Computed values

Task: estimate the DFT (r2SCAN) result for the LaTaO4 (100) surface in P21, No. 4.
Answer: ionisation energy 6.50 eV

Task: estimate the hybrid DFT (HSE06) result for PbY8Sc7O16(O2)8 in Pm, No. 6.
Answer: computed E_gap 1.95 eV

Task: estimate the hybrid DFT (HSE06) result for Cs3Bi in Pm-3m.
Answer: enthalpy of formation -0.24 eV atom⁻¹

Task: estimate the DFT (r2SCAN) result for AgZn2GaO4 in I-42m, No. 121.
Answer: average volume per atom 12.6 Å3/atom

Task: estimate the DFT (r2SCAN) result for the Mo2Tc2C3 (10-13) surface in P-6m2, No. 187.
Answer: surface energy γ 3.39 J m-2

Q: What does r2SCAN+rVV10 give for Cd7P2O4S6F4 in P-4, No. 81?
A: The net magnetic moment μ is 0.00 μB per atom.

Task: estimate the r2SCAN+rVV10 result for SrLaSbO in P4/nmm, No. 129.
Answer: average volume per atom 26.4 Å3/atom

Q: What does r2SCAN+rVV10 give for RbAsSeS5 in Pmn21, No. 31 (face: (1 1 0))?
A: The flatness of the equilibrium crystal habit is 1.06.

Q: What does r2SCAN+rVV10 give for the (20-1) surface of KTaW2Te3 in P21/m?
A: The surface energy γ is 0.34 J m-2.

Task: estimate the r2SCANh result for ZnAlPS in R3m.
Answer: enthalpy of formation -0.91 eV atom⁻¹

Task: estimate the r2SCAN+rVV10 result for In23MoAs7Te24Se in Cm.
Answer: volumetric mass density 5.67 g/cm³, decomposition energy ΔEd (compound minus competing phases) 65 meV/atom and E_coh per atom 3.05 eV atom⁻¹

Task: estimate the DFT (r2SCAN) result for CsBaSr2Mg7Al9N16 in P1, No. 1.
Answer: bulk modulus B 138 GPa

Task: estimate the the study of a defect in HSE06 (with r2SCAN's lattice and size correction) result for Mn incorporated on the Ge sublattice (Mn(Ge)) in rutile GeO2.
Answer: defect acceptor charge transition level (CTL) relative to EV from the HSE06 hybrid functional 2.53 eV and HSE06 energy separation between the deepest defect level and the nearest band edge 1.22 eV

Task: estimate the r2SCAN+rVV10 result for the Sr6Mg2Sb2Te5 (0001) surface in P-3m1, No. 164.
Answer: surface energy γ 0.67 J m-2

Task: estimate the hybrid DFT (HSE06) result for Pb3O4 in Pbam, No. 55.
Answer: computed direct gap Eg^dir 2.65 eV, volumetric mass density 9.31 g/cm³ and decomposition energy ΔEd (compound minus competing phases) 54 meV/atom
In experiments on Pb3O4 (tetragonal, P42/mbc), the density is 8.92 g/cm³ (298 K).

Task: estimate the DFT (r2SCAN) result for Sc6Ta2C7 in Fm-3m, No. 225 (remark: the magnetic order is undecided).
Answer: net magnetic moment μ 0.06 μB per atom